{"formula": "Mg2TaN3", "sg": "C2/m", "case": "(010) surface, 4.6 Å film", "xc": "HSE06", "remark": "doubtful: it includes the strain energy of another functional's geometry", "specific surface energy [J m⁻²]": 3.77}
{"formula": "YCu2Al2", "sg": "Fmmm", "xc": "PBEsol", "remark": "doubtful", "c-axis length [angstrom]": 9.805}